First-principles data

1. CuGd3O6 in No. 2: r²SCAN+rVV10 formation enthalpy -3.03 eV atom⁻¹
2. PtNi7Si8 in No. 2: r2SCAN meta-GGA shear modulus G 91 GPa, Young modulus 233 GPa